Calculated properties

Calculations on the reaction Ru(dmbd)(CO)2* + H2 → RuH(CO)2(dmbd·H)* on amorphous MoO3 with 4.1 OH per nm² (a model of molybdenum's native oxide), carrying the product of Ru(dmbd)(CO)3 → Ru(dmbd)(CO)2* + CO (in-plane cell area 1.46 nm²) with optB88-vdW//r²SCAN+rVV10 (remark: not checked against measurements; from a constrained structure, not a true saddle; its electronic state is in doubt; one patch of a glass that a learned potential made; the precursor's own reaction is doubtful) yield an activation energy Ea referenced to the adsorbed state of 0.75 eV and an ETS relative to the separated reactants of 0.84 eV.
With optB88-vdW//r²SCAN+rVV10, we obtain for the reaction F* + Hf(MeCp)2Me(OMe) → Me* + Hf(MeCp)2F(OMe) (Hf(MeCp)2Me(OMe) = methoxo(methyl)bis(methylcyclopentadienyl)hafnium) on amorphous Al2O3 with 7.2 F per nm² (2.22 nm² cell) (remark: r2SCAN+rVV10 missed its lab check on barriers; a lower path may exist; an unconfirmed saddle; one patch of a glass that a learned potential made; the slab has a lower form) an activation energy Ea referenced to the adsorbed state of 1.53 eV and an ETS relative to the separated reactants of -0.82 eV.
Calculations on the reaction C6H9* + H2 → BuCCH + H* at a full inhibitor layer of 1-hexyne (bound by BuCCH → C6H9* + ½ H2; 5.6 per nm²) on clean TiN (100) facet (in-plane cell area 1.78 nm²) with rev-vdW-DF2//r²SCAN+rVV10 (remark: r2SCAN+rVV10 missed its lab check on layers' densities and losses) yield an activation energy Ea referenced to the adsorbed state of 0.63 eV, an ETS relative to the separated reactants of 0.34 eV, a reaction energy with the products still adsorbed, referenced to the separated reactants of 0.19 eV, a ΔE, separated reactants → separated products of 1.41 eV, a reaction energy between isolated reactants and isolated products, surface annealed of 0.91 eV and a by-product desorption energy of 1.22 eV.
With rev-vdW-DF2//r²SCAN+rVV10, we obtain for the reaction Ru(acac)2(CO)2 → RuC12H14O6* (in which its C bonds to the surface's O; Ru(acac)2(CO)2 = bis(acetylacetonato)dicarbonylruthenium) on a-TiO2 slab with 4.1 surface OH per nm² (in-plane cell area 1.46 nm²) (remark: r2SCAN+rVV10 missed its lab check on barriers; a lower, reacted state exists; one patch of a glass that a learned potential made) an activation energy Ea referenced to the adsorbed state of 1.10 eV.
Calculations on the reaction Ru(tmm)(CO)3 → C7H5O3Ru* + H* (by C-H scission; Ru(tmm)(CO)3 = tricarbonyl(trimethylenemethane)ruthenium) at a full inhibitor layer of butylphosphonic acid (bound by BuPO3H2 → PC4H10O3* + ½ H2; 5.7 per nm²), less one molecule per cell, on bare Ru(0001) (1.57 nm² cell) with r²SCAN+rVV10 (remark: not checked against measurements; the reference layer relaxed to a lower form; the top may be a constrained point on the way into the layer) yield an activation energy Ea referenced to the adsorbed state of 2.00 eV.
Calculations on the reaction HfCp(OMe)3 → Hf(OMe)3* + C5H5* (HfCp(OMe)3 = (cyclopentadienyl)trimethoxohafnium) on amorphous RuO2 film on Ru(0001) bearing 3.8 OH/nm² (model of the native oxide on Ru) (in-plane cell area 1.57 nm²) with RPBE//r²SCAN+rVV10 (remark: r2SCAN+rVV10 missed its lab check on barriers; a lower path may exist; includes a change of the surface's moments; includes a rearrangement of the surface; its electronic state is in doubt; one patch of a glass that a learned potential made) yield an activation energy Ea referenced to the adsorbed state of 2.31 eV.
With r²SCAN+rVV10, we obtain for the reaction O-H* + Mo(cht)(CO)3 → O-Mo(CO)3(cht·H)* (Mo(cht)(CO)3 = tricarbonyl(cycloheptatriene)molybdenum) on a-HfO2 slab with 6.7 surface OH per nm² (in-plane cell area 1.19 nm²) (remark: this method missed its lab check on barriers; a higher saddle may lie on the way; a lower path may exist; one patch of a glass that a learned potential made) an activation energy Ea referenced to the adsorbed state of 1.58 eV and an ETS relative to the separated reactants of 0.36 eV.
Calculations on the reaction C6H6N* + NH3 → aniline + NH2* at a full inhibitor layer of aniline (bound by aniline → C6H6N* + ½ H2; 2.7 per nm²) on clean W(110) surface (in-plane cell area 1.48 nm²) with rev-vdW-DF2//r²SCAN+rVV10 (remark: r2SCAN+rVV10 missed its lab check on layers' densities and losses; includes a rearrangement of the surface) yield an activation energy Ea referenced to the adsorbed state of 0.68 eV.
With ωB97M-V//r²SCAN+rVV10, we obtain for the reaction O-H* + Si(nPr)(OMe)3 → O-Si(nPr)(OMe)2* + MeOH (Si(nPr)(OMe)3 = trimethoxy(propyl)silane) on OH/NH-covered β-Si3N4(0001), with 6.0 OH nm⁻² and 6.0 NH nm⁻² (in-plane cell area 1.50 nm²) (remark: r2SCAN+rVV10 missed its lab check on barriers; a lower path may exist; the slab has a lower form) an activation energy Ea referenced to the adsorbed state of 1.23 eV and an ETS relative to the separated reactants of 0.11 eV.
With r²SCAN+rVV10, we obtain for the reaction Mo(NtBu)2(NMe2)2 → Mo(NtBu)2(NMe2)* + NMe2* (Mo(NtBu)2(NMe2)2 = bis(tert-butylimido)bis(dimethylamido)molybdenum) on clean Co(0001) surface (in-plane cell area 1.47 nm²) (remark: this method missed its lab check on barriers; from a constrained structure, not a true saddle) an activation energy Ea referenced to the adsorbed state of 0.22 eV and an ETS relative to the separated reactants of -2.61 eV.
With r²SCAN+rVV10, we obtain for the reaction MoOCl3* + H2 → MoHCl3(OH)* on Cu2O(100) bearing 5.6 bridging OH per nm², as a model of copper's native oxide, with the product of MoOCl4 reacting at O-H* to give O-MoOCl3* and HCl (in-plane cell area 1.43 nm²) (remark: not checked against measurements; the precursor's own reaction is doubtful) an activation energy Ea referenced to the adsorbed state of 1.59 eV, an ETS relative to the separated reactants of 1.49 eV and a reaction energy with the products still adsorbed, referenced to the separated reactants of 0.66 eV.
Calculations on the reaction Ru(acac)3 → Ru(acac)2* + acac* (Ru(acac)3 = tris(acetylacetonato)ruthenium) on pristine cubic TaN(100), distorted (in-plane cell area 1.54 nm²) with r²SCAN+rVV10 (remark: this method missed its lab check on barriers; crowded by its periodic images; from a constrained structure, not a true saddle; the adsorbed molecule has a nearly broken bond; the ideal slab's distortion is peculiar to this cell) yield an activation energy Ea referenced to the adsorbed state of 0.75 eV.
Calculations on the reaction Hf(NMe2)4 → Hf(NMe2)3* + NMe2* (Hf(NMe2)4 = tetrakis(dimethylamido)hafnium) on bare Rh(111) (0.99 nm² cell) with rev-vdW-DF2//r²SCAN+rVV10 (remark: r2SCAN+rVV10 missed its lab check on barriers; crowded by its periodic images; its electronic state is in doubt; r2SCAN+rVV10's magnetism here may be an artefact) yield an activation energy Ea referenced to the adsorbed state of 0.78 eV and an ETS relative to the separated reactants of -2.50 eV.
With r²SCAN+rVV10, we obtain for the reaction Cl* + RuO4 → RuO4Cl* (bound by one of its O in the place of that Cl) on α-cristobalite SiO2(101) with 4.9 Cl per nm² (1.63 nm² cell) (remark: this method missed its lab check on barriers) an activation energy Ea referenced to the adsorbed state of 1.33 eV and an ETS relative to the separated reactants of 0.93 eV.
With rev-vdW-DF2//r²SCAN+rVV10, we obtain for the reaction Ru(tmm)(CO)3 → C7H5O3Ru* + H* (by C-H scission; Ru(tmm)(CO)3 = tricarbonyl(trimethylenemethane)ruthenium) on clean Ta(110) surface (in-plane cell area 1.23 nm²) (remark: r2SCAN+rVV10 missed its lab check on barriers; the adsorbed molecule has a nearly broken bond) an activation energy Ea referenced to the adsorbed state of 0.57 eV.
Calculations on the reaction O-H* + MoF6 → O-MoF5* + HF (with that O pulled off the surface in the product's settled form) on amorphous InGaZnO4 with 6.9 OH per nm² (1.16 nm² cell) with HSE06-D3(BJ)//r²SCAN+rVV10 (remark: r2SCAN+rVV10 missed its lab check on barriers; a lower, reacted state exists; includes a rearrangement of the surface; one patch of a glass that a learned potential made; other bonds change too; the slab has a lower form) yield an activation energy Ea referenced to the adsorbed state of 0.94 eV.
Calculations on the reaction Ru(tmm)(CO)3 → Ru(tmm)(CO)2* + CO (Ru(tmm)(CO)3 = tricarbonyl(trimethylenemethane)ruthenium) on hydrogen-terminated silicon (110) surface with one H atom on each topmost Si (in-plane cell area 1.25 nm²) with r²SCAN+rVV10 (remark: this method missed its lab check on barriers) yield an activation energy Ea referenced to the adsorbed state of 1.83 eV and an ETS relative to the separated reactants of 1.46 eV.
Calculations on the reaction MoOF3* + H2 → MoHOF2* + HF on hydroxylated m-ZrO2(-111) surface (bridging OH density 4.5 nm⁻²) with the adsorbed O-MoOF3* formed by O-H* + MoOF4 → O-MoOF3* + HF (in-plane cell area 1.33 nm²) with HSE06-D3(BJ)//r²SCAN+rVV10 (remark: not checked against measurements; includes a rearrangement of the surface; the saddle may be that of another motion) yield an activation energy Ea referenced to the adsorbed state of 1.15 eV.
With r²SCAN+rVV10, we obtain for the reaction Si-H* + HfCp(NMe2)3 → Si-NMe2* + HfH(C5H5)(NMe2)2 (HfCp(NMe2)3 = (cyclopentadienyl)tris(dimethylamido)hafnium) on 2×1 reconstruction of the Si0.5Ge0.5 (100) surface terminated with one hydrogen per dimerized atom (in-plane cell area 1.22 nm²) (remark: this method missed its lab check on barriers; one random arrangement of the alloy) an activation energy Ea referenced to the adsorbed state of 0.91 eV and an ETS relative to the separated reactants of 0.23 eV.
Calculations on the reaction Hf(MeCp)2Me2 → Hf(MeCp)2Me* + Me* (Hf(MeCp)2Me2 = dimethylbis(methylcyclopentadienyl)hafnium) on bare Mo(110) (1.12 nm² cell) with r²SCAN+rVV10 (remark: this method missed its lab check on barriers; from a constrained structure, not a true saddle; the adsorbed molecule has a nearly broken bond) yield an activation energy Ea referenced to the adsorbed state of 1.01 eV.
Calculations on the reaction Si-H* + Hf(MeCp)2Me(OMe) → Si-Hf(MeCp)2(OMe)* + CH4 (Hf(MeCp)2Me(OMe) = methoxo(methyl)bis(methylcyclopentadienyl)hafnium) on 4H-SiC(0001) with 1 ML of H (one atop each surface Si) (in-plane cell area 0.98 nm²) with optB88-vdW//r²SCAN+rVV10 (remark: r2SCAN+rVV10 missed its lab check on barriers; a lower path may exist; on the hexagonally stacked one of this polytype's two terraces) yield an activation energy Ea referenced to the adsorbed state of 2.25 eV and an ETS relative to the separated reactants of 1.39 eV.
Calculations on the reaction MoOCl3* + H2 → MoHCl3(OH)* on amorphous Ta2O5 with 4.7 OH per nm², carrying the product of O-H* + MoOCl4 → O-MoOCl3* + HCl (1.27 nm² cell) with ωB97M-V//r²SCAN+rVV10 (remark: not checked against measurements; one patch of a glass that a learned potential made; the precursor's own reaction is doubtful; the slab has a lower form) yield an activation energy Ea referenced to the adsorbed state of 2.10 eV, an ETS relative to the separated reactants of 2.01 eV and an adsorbed-product state energy with respect to the isolated reactants (with annealing of the surface) of 0.42 eV.
Calculations on the reaction C4H7O* → C4H6O + H* at a full inhibitor layer of butanal (bound by butanal → C4H7O* + ½ H2; 5.4 per nm²) on clean Pt(111) surface (in-plane cell area 1.67 nm²) with RPBE//r²SCAN+rVV10 (remark: r2SCAN+rVV10 missed its lab check on layers' densities and losses; the reference surface relaxed to a lower form) yield a kinetic barrier of 1.49 eV and an energy of reaction to the adsorbed products of 0.89 eV.
Calculations on the reaction MoOCl4 → MoCl4* + O* on bare NiAl(110) (0.92 nm² cell) with rev-vdW-DF2//r²SCAN+rVV10 (remark: r2SCAN+rVV10 missed its lab check on barriers; a higher saddle may lie on the way) yield an activation energy Ea referenced to the adsorbed state of 0.48 eV and an ETS relative to the separated reactants of -2.29 eV.
With optB88-vdW//r²SCAN+rVV10, we obtain for the reaction O-H* + MoCl5 → O-MoCl4* + HCl on rutile SnO2(110) with 4.7 nm⁻² terminal OH and 4.7 nm⁻² bridging OH (in-plane cell area 1.29 nm²) (remark: r2SCAN+rVV10 missed its lab check on barriers; includes a surface proton's move; other bonds change too; sensitive to the slab's thickness; the saddle may be that of another motion) an activation energy Ea referenced to the adsorbed state of 0.76 eV.